1. Zn3BeTe4 (P-43m), Al on Zn's site, in the growth that favours it most: r2SCAN+rVV10 with HSE06 band edges formation energy with Fermi level in mid gap 0.55 eV
2. AgAlP2S6 (Fdd2), As_S center, 16b lattice site, (x, y, z) = (0.01, 0.28, 0.84), growth limit where this defect forms most easily: r2SCAN with HSE06 band edges formation energy with Fermi level in mid gap 1.37 eV